DFT results

We ran LAK on r²SCAN geometries on an H on metal at an O vacancy holding one H (charge -1; with two electrons trapped on metals) in amorphous In-Ga-Zn oxide (In:Ga:Zn = 5:1:6) (remark: such values missed their lab check, which had only other elements; a learned potential made the glass; most sites may ionize in a larger cell; some sites aren't minima in HSE06; some sites include a lasting rearrangement of the glass; most sites are probably less stable than at charge +1) and found that its ²H C_Q magnitude (mean of 28 sites) is 0.062 MHz, its ²H nuclear quadrupole coupling constant C_Q (absolute value, minimum over 28 sites) is 0.038 MHz, its upper end of the range of ²H C_Q magnitudes at 28 sites is 0.098 MHz, its SD (1σ) of abs(C_Q) for ²H over 28 sites is 0.017 MHz, its mean absolute value of C_Q(H-2) over the 3 sites bonded to 2 In is 0.055 MHz and its mean magnitude of the nuclear quadrupole coupling constant C_Q of ²H over the 3 sites bonded to 1 In and 1 Ga is 0.073 MHz.

We ran LAK on r²SCAN geometries on an H on metal at interstitial H (charge -1) in amorphous In-Ga oxide (In:Ga = 2:1) (remark: such values missed their lab check, which had only other elements; a learned potential made the glass; some sites aren't minima in HSE06; some sites include a lasting rearrangement of the glass; most sites probably have a lower form) and found that its ²H C_Q magnitude (mean of 32 sites) is 0.061 MHz, its ²H nuclear quadrupole coupling constant C_Q (absolute value, minimum over 32 sites) is 0.036 MHz, its upper end of the range of ²H C_Q magnitudes at 32 sites is 0.099 MHz, its SD (1σ) of abs(C_Q) for ²H over 32 sites is 0.017 MHz, its mean absolute value of C_Q(H-2) over the 3 sites bonded to 1 Ga is 0.081 MHz and its mean absolute value of C_Q(H-2) over the 4 sites bonded to 1 In is 0.057 MHz.

We ran HSE06 on r²SCAN geometries on an H on metal at an O vacancy holding two H (charge 0) in a-In–Ga–Zn–O with cation ratio In:Ga:Zn = 1:4:1 (remark: such values missed their lab check, which had only other elements; a learned potential made the glass; some sites include a lasting rearrangement of the glass) and found that its ²H C_Q magnitude (mean of 16 sites) is 0.071 MHz, its ²H nuclear quadrupole coupling constant C_Q (absolute value, minimum over 16 sites) is 0.042 MHz, its upper end of the range of ²H C_Q magnitudes at 16 sites is 0.099 MHz, its SD (1σ) of abs(C_Q) for ²H over 16 sites is 0.016 MHz, its mean absolute value of C_Q(H-2) over the 6 sites bonded to 1 Ga is 0.076 MHz and its mean magnitude of the nuclear quadrupole coupling constant C_Q of ²H over the 3 sites bonded to 1 Ga and 1 Zn is 0.072 MHz.

We ran LAK on r²SCAN geometries on a hydroxyl's H at interstitial H (charge +1) in amorphous GaZnO_x (Ga/Zn = 5/1) (remark: such values missed their lab check, which had only other elements; a learned potential made the glass; some sites include a lasting rearrangement of the glass) and found that its site-averaged ²H NMR quadrupolar coupling magnitude C_Q (4 sites whose oxygen is bonded to 1 gallium and 1 zinc neighbours) is 0.227 MHz.

We ran HSE06 on r²SCAN geometries on an H on metal at an O vacancy holding one H (charge -1; with two electrons trapped on metals) in a-In–Ga–Zn–O with cation ratio In:Ga:Zn = 2:3:1 (remark: such values missed their lab check, which had only other elements; a learned potential made the glass; some sites may ionize in a larger cell; some sites aren't minima in HSE06; some sites include a lasting rearrangement of the glass; most sites are probably less stable than at charge +1) and found that its mean magnitude of the nuclear quadrupole coupling constant C_Q of ²H over the 11 sites bonded to 1 In and 1 Ga is 0.069 MHz and its mean magnitude of the nuclear quadrupole coupling constant C_Q of ²H over the 3 sites bonded to 1 In and 1 Zn is 0.045 MHz.

When a hydroxyl's H at interstitial H (charge -1; with two electrons trapped on metals) in amorphous In-Ga-Zn oxide (In:Ga:Zn = 2:1:3) is calculated with r²SCAN (remark: such values missed their lab check, which had only other elements; a learned potential made the glass; most sites may ionize in a larger cell; some sites aren't minima in HSE06; most sites include a lasting rearrangement of the glass; most sites are probably less stable than at charge +1), the ²H C_Q magnitude (mean of 29 sites) is 0.216 MHz, the ²H nuclear quadrupole coupling constant C_Q (absolute value, minimum over 29 sites) is 0.090 MHz, the upper end of the range of ²H C_Q magnitudes at 29 sites is 0.305 MHz, the SD (1σ) of abs(C_Q) for ²H over 29 sites is 0.059 MHz, the site-averaged ²H NMR quadrupolar coupling magnitude C_Q (5 sites whose oxygen is bonded to 2 indium and 1 zinc neighbours) is 0.200 MHz and the site-averaged ²H NMR quadrupolar coupling magnitude C_Q (6 sites whose oxygen is bonded to 1 indium and 2 zinc neighbours) is 0.252 MHz.

We ran LAK on r²SCAN geometries on a hydroxyl's H at interstitial H (charge +1) in amorphous GaZnO_x (Ga/Zn = 1/1) (remark: such values missed their lab check, which had only other elements; a learned potential made the glass; some sites include a lasting rearrangement of the glass) and found that its ²H C_Q magnitude (mean of 32 sites) is 0.230 MHz, its ²H nuclear quadrupole coupling constant C_Q (absolute value, minimum over 32 sites) is 0.116 MHz, its upper end of the range of ²H C_Q magnitudes at 32 sites is 0.306 MHz, its SD (1σ) of abs(C_Q) for ²H over 32 sites is 0.050 MHz, its site-averaged ²H quadrupolar coupling magnitude abs(C_Q) over 6 sites with the host O bonded to 2 Ga is 0.198 MHz and its site-averaged ²H NMR quadrupolar coupling magnitude C_Q (12 sites whose oxygen is bonded to 1 gallium and 1 zinc neighbours) is 0.245 MHz.

When an H on metal at an O vacancy holding two H (charge +2) in amorphous In-Ga-Zn oxide (In:Ga:Zn = 2:1:1) is calculated with HSE06 on r²SCAN geometries (remark: such values missed their lab check, which had only other elements; a learned potential made the glass; some sites include a lasting rearrangement of the glass), the ²H C_Q magnitude (mean of 8 sites) is 0.050 MHz, the ²H nuclear quadrupole coupling constant C_Q (absolute value, minimum over 8 sites) is 0.028 MHz, the upper end of the range of ²H C_Q magnitudes at 8 sites is 0.087 MHz and the SD (1σ) of abs(C_Q) for ²H over 8 sites is 0.025 MHz.

When a hydroxyl's H at interstitial H (charge -1; with two electrons trapped on metals) in a-In–Ga–Zn–O with cation ratio In:Ga:Zn = 10:1:1 is calculated with HSE06 on r²SCAN geometries (remark: such values missed their lab check, which had only other elements; a learned potential made the glass; most sites may ionize in a larger cell; some sites aren't minima in HSE06; most sites include a lasting rearrangement of the glass; most sites are probably less stable than at charge +1), the site-averaged ²H NMR quadrupolar coupling magnitude C_Q (8 sites whose oxygen is bonded to 2 indium and 1 zinc neighbours) is 0.249 MHz and the site-averaged ²H quadrupolar coupling magnitude abs(C_Q) over 10 sites with the host O bonded to 3 In is 0.253 MHz.

When an H on metal at an O vacancy holding two H (charge +2) in a-In–Ga–Zn–O with cation ratio In:Ga:Zn = 4:1:1 is calculated with r²SCAN (remark: such values missed their lab check, which had only other elements; a learned potential made the glass; some sites aren't minima in HSE06; some sites include a lasting rearrangement of the glass), the ²H C_Q magnitude (mean of 7 sites) is 0.029 MHz, the ²H nuclear quadrupole coupling constant C_Q (absolute value, minimum over 7 sites) is 0.017 MHz, the upper end of the range of ²H C_Q magnitudes at 7 sites is 0.050 MHz, the SD (1σ) of abs(C_Q) for ²H over 7 sites is 0.011 MHz, the mean absolute value of C_Q(H-2) over the 3 sites bonded to 2 In is 0.034 MHz and the mean absolute value of C_Q(H-2) over the 3 sites bonded to 3 In is 0.029 MHz.